[r2SCAN] SrCa5Ge2O2 in I4/mmm (remark: doubtful: the cell and its end members may not have kept one structure): enthalpy of mixing ΔH_mix from the Pm-3m end members Ca3GeO and Sr3GeO = 15.78 meV per atom